Computed values

At the EAM (force field) level, Co2PtFe4 [I4mm] (remark: doubtful: it relaxed to a cell whose proportions differ from the given one's by over 8%) shows a V/N of 11.6 Å^3/atom.

According to DFT (LDA), Cr6InSi [Pm-3] (+1% biaxial strain in the (001) plane) has a DOS near E_F (about ±0.2 eV) of 0.662 states/eV per atom.

At the DFT (PBEsol) level, Ta5Pd2 [I4/mmm] shows a V/N of 16.8 Å^3/atom.

At the r²SCAN+D3(BJ) level, ordered WSe1.25Te0.75 [Cm] (+3.6% uniaxial strain along [010]) shows an effective mass of electrons of 0.48 mₑ.

At the hybrid DFT (HSE06) level, NbIr2Co [P4/mmm] shows a second-order elastic constant C13 of 221.4 GPa, a second-order elastic constant C33 of 534.4 GPa, a second-order elastic constant C44 of 233.7 GPa, a Poisson's ratio (Voigt–Reuss–Hill average) of 0.238, a polycrystalline longitudinal sound velocity of 6.027 km/s and a transverse sound velocity v_t of the polycrystalline aggregate of 3.534 km/s.

According to DFT (r2SCAN), In5GaAlN7 [R3m] (-1.5% uniaxial strain along [0001]) has a V/N of 11.5 Å^3/atom.

According to hybrid DFT (HSE06), Ti2IrPtCu2Al2 [P-4m2] has a DOS near E_F (about ±0.2 eV) of 0.449 states/eV per atom.

At the DFT (PBEsol) level, Pt5Ag4 [I4/m] shows a V/N of 15.7 Å^3/atom.

At the AM05 level, MnReIr8 [P4/m] (spins up-up-down) shows a magnetization M of 0.07 μ_B/atom.

According to DFT (PBEsol), PbGe3O8 [C2/m] (+0.8% uniaxial strain along [010]) has a V/N of 10.5 Å^3/atom.

According to MACE-MPA-0 (machine-learned potential), Pt3RhCo6 [P3m1] has a G_H of 94.67 GPa, an E_VRH of 248.8 GPa, a second-order elastic constant C11 of 390.4 GPa, a second-order elastic constant C12 of 169.3 GPa, a second-order elastic constant C13 of 133.5 GPa and a second-order elastic constant C33 of 357.8 GPa.

According to rVV10, TaMo3Se6Te2 [Cm] (-1% uniaxial strain along [100]) has a DOS near E_F (about ±0.4 eV) of 0.407 states/eV per atom, a total energy per atom referenced to zero strain of 0.333 meV atom⁻¹ and a stress along the uniaxial loading direction (positive for tension) of -0.512 GPa.